Computed values

cubic Mg6 Ni1 O8 (space group Fm-3m, no. 225)
functional: DFT-PBEsol
theoretical band-gap energy: 1.51 eV

cubic GaN, Rh substitutional on Ga, 1 of 16 replaced
functional: DFT-r2SCAN
theoretical widest DOS gap near the Fermi level EF: 0.795 eV
theoretical ε(lowest unoccupied) − ε(highest occupied): 0.000 eV
measured: undoped GaN (zincblende, F-43m): band gap 3.3 eV (0 K)

trigonal ordered Hf0.5Zr0.5S1.5Te0.5 (space group P-3m1, no. 164), neutral missing S atom (site 2 of 3), supercell size: 36 atoms
functional: HSE06+D3(BJ)
D(E) averaged from about 0.4 eV below to about 0.4 eV above EF: 0.298 states/eV per atom

Ge3Si8C (space group Cm), neutral Ge vacancy (next to 2 Ge and 2 Si), 36-atom cell, from the pure elements
functional: DFT-PBEsol
ΔEf: 1.45 eV

rhombohedral As2Te3
functional: HSE06+D3
effective mass of electrons: 0.06 mₑ
measured: As2Te3 (C2/m): electron mass 0.36 m_e (300 K)

monoclinic Ni1 O6 V2(0 0 1) surface (space group C2/c, no. 15), t_film = 8.0 Å
functional: mBEEF
maximum site-projected spin moment: 1.673 Bohr magnetons

hexagonal Pd1 Pt2 Sc3 Sn3 (space group P-62m, no. 189)
functional: TM
R at 589 nm: 54.43 %
optical constant n at 589 nm: 3.739
k (589 nm): 3.219
optical constant n at 193 nm: 1.357
k (193 nm): 2.350

monoclinic Cl4 Na1 O1 Ta1 (space group C2/m, no. 12), two-dimensional structure, 2 ML
functional: r2SCAN+rVV10
remark: doubtful: the cells may differ in a second way, such as a distortion that only some of them made, so their differences needn't come from the stated change
effective mass of electrons: 0.99 mₑ

tetragonal Cu1 Mo1 (space group P4/mmm, no. 123)
functional: PBEsol+DMFT
maximum PM-phase persistent d-shell moment: 0.091 Bohr magnetons
largest instantaneous d-shell magnetic moment: 1.761 Bohr magnetons
quasiparticle mass enhancement: 1.104

V3Ni (space group Pm-3n), Al substituting for Ni, 1 in 8
functional: DFT-PBEsol
D(E) averaged from about 0.4 eV below to about 0.4 eV above EF: 1.261 states/eV per atom

monoclinic Nb1 Ni1 O4 (space group C2/m, no. 12)
functional: MACE-MPA-0 (machine-learned potential)
bulk modulus: 141 GPa

LaCuNiGe2 (space group I-4m2), (100) surface, 8.3 Å film
functional: WC
workfunction: 3.64 eV

monoclinic Ag7 Au2 Ga2(0 1 0) surface (space group C2/m, no. 12), t_film = 8.0 Å
functional: HSEsol
remark: doubtful: it includes the strain energy of another functional's geometry
surface energy σ: 1.22 J m⁻²

Ca8PtIn2 (space group C2/m), (001) surface, 20.2 Å film
functional: DFT-HSE06
remark: doubtful: it includes the strain energy of another functional's geometry
surface energy σ: 0.72 J m⁻²

tetragonal Ge3 Nb4 Ti1(1 0 1) surface (space group I4/mcm, no. 140), t_film = 6.7 Å
functional: DFT-r2SCAN
D(E) averaged from about 0.2 eV below to about 0.2 eV above EF: 0.698 states/eV per atom

orthorhombic Ir2 Rh1 W1 (space group Amm2, no. 38), neutral missing W atom (site 1 of 2), pure-element reservoirs, 32-atom supercell
functional: DFT-r2SCAN
ΔEf: 2.71 eV